Computed values

Tl2NbO3F (I4mm); PBEsol; volume 16.6 Å³ per atom